Calculated properties

1. amorphous Si₃N₄ surface terminated with 4.3 NH₂ and 4.3 NH groups per nm², band of the scissor of NH2 bonded to Si (mixed with the scissor of NH2 bonded to Hf and Si; 3 modes per cell) at the reacting site after the step N-H* + HfCl4 → N-HfCl3* + HCl, 1.2 nm² surface cell: rev-vdW-DF2 (remark: such values missed their lab check in r2SCAN+rVV10; one small patch, and a learned potential made the glass; the product may have lower forms) harmonic wavenumber (intensity-weighted mean) 1491 cm-1
2. α-cristobalite SiO₂(101) surface with 4.9 single silanol groups per nm², band of the O-H stretch of OH bonded to Si (one mode per cell) at the reacting site before the step O-Ru(C5H5)(CO)2* + H2O → O-Ru(OH)(CO)2* + CpH (earlier: RuCpEt(CO)2 binds at O-H and loses Et as C2H6), 1.6 nm² surface cell: rev-vdW-DF2 (remark: such values missed their lab check in r2SCAN+rVV10) harmonic wavenumber 3647 cm-1
3. m-hafnium(IV) oxide, Si–La complex (Si_Hf–La_Hf), charge -1, C1 symmetry, local vibrational mode: the highest of 3, mainly a stretch of O-Si: PBEsol at r2SCAN's lattice (remark: its lab check passed, but had no case like this; the structure may be metastable in r2SCAN) harmonic wavenumber 920 cm-1
4. cubic scandium sesquioxide, O-site N (N_O), charge -1, C1 symmetry, local vibrational mode: the only one: RPBE at r2SCAN's lattice (remark: its lab check passed, but had no case like this; may lie within the host's longitudinal optical band) harmonic wavenumber 730 cm-1
5. bare Ir(111) surface, band of the scissor of CH2 bonded to C and Zn (one mode per cell) at the reacting site after the step ZnEt2 → ZnEt* + Et*, 1.0 nm² surface cell: DFT-PBEsol (remark: such values missed their lab check in r2SCAN+rVV10; the product may have lower forms) harmonic wavenumber 1377 cm-1
6. gallium mononitride (GaN), N–B complex (Nᵢ–B_Ga), charge +1, Cs symmetry, local vibrational mode: the 3rd highest of 8: PBEsol at r2SCAN's lattice harmonic wavenumber 788 cm-1
7. bare Ru(0001) surface, band of the rock of CH3 bonded to Ru and Si (the 3rd highest in wavenumber of 3 such; 2 modes per cell) at the reacting site before the step SiMe3* → SiMe2* + Me* (earlier: SiMe3(NMe2) dissociates at its bond to NMe2), 1.0 nm² surface cell: rev-vdW-DF2 (remark: such values missed their lab check in r2SCAN+rVV10) harmonic wavenumber (intensity-weighted mean) 683 cm-1
8. (110)-oriented silicon with hydrogen surface termination outside the reaction site, band of the rock of GeH3 bonded to Si (mixed with the motion of the slab's own bonds; 2 modes per cell) at the reacting site after the step Ge2H6(g) → GeH3* + GeH3* (at two bonded surface atoms (bare Si and bare Ge)), 1.3 nm² surface cell: rev-vdW-DF2 (remark: the product may have lower forms) harmonic wavenumber (intensity-weighted mean) 468 cm-1
9. gallium monophosphide (GaP), O–N complex (O_P–N_P), charge 0, Cs symmetry, local vibrational mode: the 3rd highest of 5: PBEsol at r2SCAN's lattice harmonic wavenumber (64-site cell, one k-point) 445 cm-1
10. amorphous InGaZnO₄ surface with 6.9 OH groups per nm², band of the torsion of OH bonded to Ga (one mode per cell) at the reacting site before the step O-H* + WF6 → O-WF5* + HF, 1.2 nm² surface cell: DFT-PBEsol (remark: such values missed their lab check in r2SCAN+rVV10; one small patch, and a learned potential made the glass) harmonic wavenumber 576 cm-1
11. AlN(10-10), with one NH2 on each top Al and one H on each top N, band of the Al-N stretch of NH2 bonded to Al (2 modes per cell) at the reacting site after the step N-H* + Hf(NMe2)4 → N-Hf(NMe2)3* + HNMe2, 0.9 nm² cell: rev-vdW-DF2 (remark: the product may have lower forms) harmonic wavenumber (intensity-weighted mean) 715 cm-1
12. bare Mo(110) surface, band of the Mo-F stretch of F bonded to Mo and W (mixed with the W-F stretch of F bonded to Mo and W; 2 modes per cell) at the reacting site after the step WF4* → WF3* + F* (earlier: WF6 dissociates at its bond to F, then the fragment gives F to the face), 1.1 nm² surface cell: r2SCAN+rVV10 (remark: such values missed their lab check in r2SCAN+rVV10; the product may have lower forms) harmonic wavenumber (intensity-weighted mean) 358 cm-1
13. gallium monoarsenide (GaAs), B–As complex (B_Ga–As_Ga), charge +2, Cs symmetry, local vibrational mode: the highest of 3: DFT (r2SCAN) harmonic wavenumber 517 cm-1, harmonic wavenumber (64-site cell, one k-point) 529 cm-1, harmonic wavenumber (¹⁰B in place of ¹¹B at the defect's B) 541 cm-1
14. theta-Al2O3 (C2/m), N on O's site, charge +2, at a 3-fold site of O, C1 symmetry, local vibrational mode: the only one, mainly a stretch of O-N: PBEsol at r2SCAN's lattice (remark: its lab check passed, but had no case like this) harmonic wavenumber 1055 cm-1
15. beta-Ga2O3 (C2/m), Mg on Ga's site next to N on O's site, charge +3, at a 6-fold site of Ga and a 3-fold site of O, C1 symmetry, local vibrational mode: the highest of 2: PBEsol at r2SCAN's lattice (remark: its lab check passed, but had no case like this) harmonic wavenumber 1099 cm-1